[HSE06 hybrid DFT] CaPb2Br6 [P-62m]: calculated minimum direct energy gap = 3.39 eV